DFT results

Q: What does mBJ give for ordered Cd0.2Zn0.8S0.2Se0.8 in Imm2?
A: The directionally averaged hole effective mass (harmonic mean) is 0.436 m_0.

Q: What does GGA-PBEsol give for HfMoO5 in Pm (+1.5% biaxial strain in the (001) plane, other dimensions held)?
A: The directionally averaged hole effective mass (harmonic mean) is 2.046 m_0, the strain energy Es is 5.563 meV atom⁻¹ and the average in-plane normal stress (+ tensile, − compressive) is 4.756 GPa.